Simulation summary

At the DFT-r2SCAN level, a B-on-Si substitution in α-Si3N4 (6c site, 4-fold coordinated by nitrogen, average site–N distance 1.73 Å) shows a Bader charge of the B atom (defect charge -1) of 2.28 e.
According to DFT-r2SCAN, a B-on-Si substitution in FeSi-type RuSi has a Bader charge of the B atom (defect charge -1) of -0.04 e.
At the r2SCAN+rVV10 level, a B-on-Bi substitution in tellurobismuthite (Bi2Te3) shows a Bader charge of the B atom (defect charge 0) of 0.01 e.
According to DFT-r2SCAN, interstitial B in WO3 in P21/c (remark: this charge state isn't settled) has a Bader charge of the B atom (defect charge +2) of 2.42 e.
At the DFT-r2SCAN level, B on O's site in cubic Y2O3 in Ia-3 (remark: may be far off, from a poor partition) shows a Bader charge of the B atom (defect charge +5) of 2.41 e, a Bader charge of the B atom (defect charge +4) of 2.41 e, a Bader charge of the B atom (defect charge +3) of 0.99 e, a Bader charge of the B atom (defect charge +2) of 0.95 e, a Bader charge of the B atom (defect charge 0) of -0.77 e and a Bader charge of the B atom (defect charge -1) of -1.28 e.
At the DFT-r2SCAN level, a B-on-Zr substitution in triclinic ordered Hf0.5Zr0.5O2 in No. 2 (ordered phase of the alloy) shows a Bader charge of the B atom (defect charge +3) of 2.42 e and a Bader charge of the B atom (defect charge -1) of 2.42 e.
At the r2SCAN+rVV10 level, B on P's site in In4AsP3 in P-43m (an ordered alloy) shows a Bader charge of the B atom (defect charge -1) of -0.77 e and a Bader charge of the B atom (defect charge -2) of -0.80 e.
According to DFT-r2SCAN, B on Al's site in wurtzite AlN in P63mc has a Bader charge of the B atom (defect charge 0) of 2.19 e.
At the DFT-r2SCAN level, B on O's site in wurtzite BeO in P63mc (remark: this charge state isn't settled) shows a Bader charge of the B atom (defect charge +5) of 2.43 e, a Bader charge of the B atom (defect charge +3) of 0.82 e, a Bader charge of the B atom (defect charge +2) of 0.00 e, a Bader charge of the B atom (defect charge 0) of -1.59 e, a Bader charge of the B atom (defect charge -1) of -2.34 e and a Bader charge of the B atom (defect charge -3) of -3.81 e.
According to DFT-r2SCAN, a B-on-Ge substitution in rutile GeO2 (remark: this charge state isn't settled) has a Bader charge of the B atom (defect charge +3) of 2.44 e, a Bader charge of the B atom (defect charge +2) of 2.45 e and a Bader charge of the B atom (defect charge -1) of 2.44 e.